Calculated properties

## a rearranged form of amorphous Al2O3 with OH, after adsorbing 5.4 HCl per nm², 1.11 nm² cell
r2SCAN+rVV10 results
remark: a rebuilt layer, which a real surface needn't reach; from a provisional projection; one patch of a glass that a learned potential made
mean ICOHP of the intact back bonds to O before the modification (surface Al bonded to 1 Cl of the added atoms): -6.04 eV
mean ICOHP of the intact back bonds to O after the modification (surface Al bonded to 1 Cl of the added atoms): -5.70 eV

## originally adsorbate-free amorphous InGaZnO4 following an uptake of 3.4 HBr per nm², 1.16 nm² cell
r2SCAN+rVV10 results
remark: a rebuilt layer, which a real surface needn't reach; from a provisional projection; one patch of a glass that a learned potential made
mean ICOHP of the intact back bonds to O before the modification (surface Ga bonded to 1 Br of the added atoms): -6.17 eV
mean ICOHP of the intact back bonds to O after the modification (surface Ga bonded to 1 Br of the added atoms): -5.91 eV

## rearranged bare β-Ga2O3(010) after 2-for-1 replacement of oxygen by chlorine (0.7 O replaced per nm²), 1.37 nm² cell
r2SCAN+rVV10 results
remark: a rebuilt layer, which a real surface needn't reach; from a provisional projection
mean ICOHP of the intact back bonds to O before the modification (surface Ga bonded to 1 Cl of the added atoms): -4.53 eV
mean ICOHP of the intact back bonds to O after the modification (surface Ga bonded to 1 Cl of the added atoms): -5.42 eV

## initially adsorbate-free monoclinic HfO2(001) (restructured, HBr uptake of 8.5 molecules nm⁻²), 1.05 nm² cell
r2SCAN+rVV10 results
remark: a rebuilt layer, which a real surface needn't reach; from a provisional projection
mean ICOHP of the intact back bonds to O before the modification (surface Hf bonded to 1 Br of the added atoms): -5.13 eV
mean ICOHP of the intact back bonds to O after the modification (surface Hf bonded to 1 Br of the added atoms): -4.54 eV

## initially bare anatase TiO2(101), after replacing 1.7 O per nm² by S, 1.16 nm² cell
r2SCAN+rVV10 results
remark: from a provisional projection
mean ICOHP of the intact back bonds to O before the modification (surface Ti bonded to 1 S of the added atoms): -4.08 eV
mean ICOHP of the intact back bonds to O after the modification (surface Ti bonded to 1 S of the added atoms): -4.20 eV

## a-SiO2 (free OH termination) + 5.5 HCl(ads)/nm² in a rearranged geometry, 1.45 nm² cell
r2SCAN+rVV10 results
remark: a rebuilt layer, which a real surface needn't reach; from a provisional projection; one patch of a glass that a learned potential made
mean ICOHP of the intact back bonds to O before the modification (surface Si bonded to 1 Cl of the added atoms): -8.73 eV
mean ICOHP of the intact back bonds to O after the modification (surface Si bonded to 1 Cl of the added atoms): -8.82 eV

## surface obtained by adsorbing 1.5 HF per nm² on the bare (111) face of bixbyite-structured Y2O3, 1.94 nm² cell
r2SCAN+rVV10 results
remark: from a provisional projection
mean ICOHP of the intact back bonds to O before the modification (surface Y bonded to 1 F of the added atoms): -4.04 eV
mean ICOHP of the intact back bonds to O after the modification (surface Y bonded to 1 F of the added atoms): -3.60 eV

## originally bare MgO(100) in which 0.7 O per nm² were replaced by 2 Br apiece, 1.41 nm² cell
r2SCAN+rVV10 results
remark: from a provisional projection
mean ICOHP of the intact back bonds to O before the modification (surface Mg bonded to 1 Br of the added atoms): -1.36 eV
mean ICOHP of the intact back bonds to O after the modification (surface Mg bonded to 1 Br of the added atoms): -1.37 eV

## previously bare (111) facet of bixbyite-phase In2O3 on which O atoms at an areal density of 3.4 nm⁻² have each been replaced with 2 F, 1.78 nm² cell
r2SCAN+rVV10 results
remark: a rebuilt layer, which a real surface needn't reach; from a provisional projection
mean ICOHP of the intact back bonds to O before the modification (surface In bonded to 1 F of the added atoms): -3.49 eV
mean ICOHP of the intact back bonds to O after the modification (surface In bonded to 1 F of the added atoms): -3.65 eV

## WZ-ZnO(10-10) (clean surface + 1.5 H_ads per nm²), 1.34 nm² cell
r2SCAN+rVV10 results
remark: from a provisional projection
mean ICOHP of the intact back bonds to O before the modification (surface Zn bonded to 1 H of the added atoms): -2.41 eV
mean ICOHP of the intact back bonds to O after the modification (surface Zn bonded to 1 H of the added atoms): -1.40 eV

## m-ZrO2(-111) with 4.5 bridging OH nm⁻², after Cl substitution of 3.0 OH nm⁻², 1.33 nm² cell
r2SCAN+rVV10 results
remark: from a provisional projection
mean ICOHP of the intact back bonds to O before the modification (surface Zr bonded to 1 Cl of the added atoms): -3.94 eV
mean ICOHP of the intact back bonds to O after the modification (surface Zr bonded to 1 Cl of the added atoms): -4.08 eV